Calculated properties

* porous carbon-doped oxide (SiCOH) with a methyl-to-silicon ratio of 2:3 (Si₂₇C₁₈O₄₅H₅₄ supercell), reaction Si-O + HF → Si-F + H-O of one molecule with one Si-O bond, product structure for one 1.62 Å bond taken as typical, between an attacked Si with 3 O and 1 C nearest neighbours and a leaving O with 2 Si at 139° to the bond: r²SCAN+rVV10 (remark: the glass is a bond-switching model) Si···O separation of the attacked centre and the leaving atom 3.41 Å, Si(attacked)–F(molecule) distance 1.60 Å, distance between the F of the molecule and the transferred H 3.04 Å, leaving O–transferred H separation 0.97 Å
* cubic GaP, Ge_P: DFT-HSE06 (remark: a charge may not be stable; not checked against measurements) highest stable charge state 1 e
* slab model of the tetragonal ZrO₂ (112) surface (P42/nmc, free-standing, 6 cation layers), orientation given in the axes of a 3.6 × 3.6 × 5.2 Å cell, both faces clean, constrained to its original symmetry: HSE06 on r²SCAN+rVV10 geometries (remark: not checked against measurements) E_rel of the parent crystal (reference: bulk monoclinic P21/c) 95.3 meV per cation
* amorphous SiO₂ surface with 4.1 F atoms per nm², RuO4 adsorbed, 1.45 nm² of surface per supercell: r²SCAN+rVV10 (remark: not checked against measurements; one patch of a glass that a learned potential made; the slab has a lower form) non-dissociative adsorption energy (negative if bound) -0.51 eV
* reaction cyclo[CH(SiI)CHCHCHCH]* → cyclo[CH(Si)CHCHCHCH]* + I* on Si-terminated NiSi₂(111): rev-vdW-DF2 transition-state I–Si bond length for the bond being broken 3.06 Å, absolute value of the transition-state imaginary frequency, frozen slab 50 1/cm, net Bader charge of the adsorbate at the transition state -1.11 e, zero-point energy correction to the forward activation energy -0.01 eV
* 4H-SiC, Al_Si–Oᵢ, 4H polytype, charge 0, spin 1/2, on the quasi-cubic site of Si, about Cs symmetry, nucleus: C with 3 Si at 1.86 to 1.88 Å and 1 Al at 1.97 Å, 3.07 Å from the atom with the most spin: r²SCAN on HSE06 geometries atomic spin population (Voronoi partitioning) 0.054 electrons
* R3m-structured InGaZnO₄ with 7.7×10²⁰ Si atoms per cubic centimeter in place of 6.25% of its In atoms, non-SOC calculation, crystal with distinct Ga and Zn layers, ordered array of charge-neutral dopants, undoped lattice constants from r2SCAN: TASK on r²SCAN geometries (remark: not checked against measurements) electron Fermi energy referenced to the conduction band edge 0.914 eV
* amorphous In-Ga-Zn oxide (In:Ga:Zn = 1:3:2), O atom (bonded to 2 In and 2 Zn at 1.95 to 2.19 Å), defect-free, quenched sample 3: HSE06 on r²SCAN geometries (remark: such values missed their lab check; a learned potential made the glass; the sign means little, as η is near 1) oxygen-17 quadrupolar coupling C_Q -1.76 MHz
* β-Si3N4(0001) with 6.0 NH2 and 6.0 NH per nm²: HSE06//r²SCAN+rVV10 (remark: a thin slab's edges, which may be those of its other face) valence band edge energy on the absolute vacuum scale -4.83 eV
* O vacancy with 2 added H atoms near the amorphous Al₂O₃/amorphous InGaZn₄O₇ interface, in the amorphous InGaZn₄O₇, 0.2 Å away from interface 2: DFT-r2SCAN (remark: one site in one model; the passivant doesn't stay bonded at the defect; this method missed its lab check) d(O-H), q = +4 0.969 Å, harmonic O-H stretching-mode wavenumber (q = +4) 3632 1/cm, anharmonic oxygen-hydrogen stretching wavenumber, charge +4 3425 1/cm, harmonic O–D stretching frequency, charge state +4 2644 1/cm, ν_anh(O-D), charge +4 2534 1/cm
* the gas-phase reaction Al(MeCp)Cl2 → AlCl2 + MeCp: rev-vdW-DF2//PBE0-D3(BJ) (remark: not checked against measurements) ΔH_r(T = 298 K) 299.9 kJ mol⁻¹
* low-density a-InGaZnO₄ (ρ = 5.53 g/cm³), O atom (bonded to 4 Zn; to 5 Zn without the defect; 3.59 Å from the defect) at an O vacancy holding one H (charge +1; as H on metal; the missing O was bonded to 1 In, 2 Ga and 1 Zn; nearest metals Ga at 1.7 Å, In at 2.5 Å, Ga at 2.6 Å, Zn at 2.7 Å and Ga at 3.4 Å): DFT-r2SCAN (remark: such values missed their lab check; a learned potential made the glass) oxygen-17 quadrupolar coupling C_Q 2.24 MHz, EFG asymmetry parameter η 0.83
* W(100) substrate with a pseudomorphic Ag coating: rev-vdW-DF2 (remark: the same calculation in r2SCAN+rVV10 missed its lab check on wetting) ΔE_f (ML 1) per atom vs. unstrained bulk metal, negative for wetting -0.57 eV, film growth energy per atom for monolayer 2, referenced to the relaxed bulk metal -0.06 eV, film growth energy per atom for monolayer 3, referenced to the relaxed bulk metal 0.02 eV, change in surface energy on adding the first monolayer, relative to the bulk metal -0.90 J m-2, energy released per atom on forming the first monolayer from free gas-phase atoms (positive if exothermic) 3.33 eV, overlayer-to-subsurface energy difference per atom, E_sub − E_surf, for the first ML capped by one substrate layer 3.19 eV
* Cu₂O(100) with a bridging OH density of 5.6 nm⁻², as a model of the native oxide on Cu, inhibitor layer of bis(dimethylamino)dimethylsilane (bound by SiMe2(NMe2)2 + H* → SiC4H12N* + C2H7N), 1.43 nm² of surface per supercell: HSE06-D3(BJ)//r²SCAN+rVV10 (remark: r2SCAN+rVV10 missed its lab check on layers' densities and losses) areal density at saturation (limit: no sites left, or further molecules bound more than 0.5 eV less strongly than the first) 1.4 molecules per nm²
* Si-terminated ZrSi₂(021) with one Zr atom 4.6 Å below the surface replaced by Al, axes c < a < b: rev-vdW-DF2 (remark: metastable, as a structure with a displaced host atom lies lower) z(Al) − z(top atoms of clean surface) -4.51 Å, off-site relaxation distance of aluminum 0.29 Å, nearest Al–Si separation 2.61 Å, partial charge on Al from Bader analysis 1.53 e, maximum displacement of the host atoms 0.11 Å
* intermediate in the aqueous cleavage of the Si-F bond of Si(SiH3)3-F (a cluster model of silicon after a halogen's etch) by OH⁻, 2 further explicit waters, etchant at 1 mol/L, associative path; at this point: adduct: ωB97M-V/SMD//B3LYP-D4 WBI(Si–F_leaving) 0.22, IAO charge on the central Si atom 0.56 e, net atomic charge of the leaving F from IAO population analysis -0.69 e, Si–O Wiberg index for the newly created bond 0.57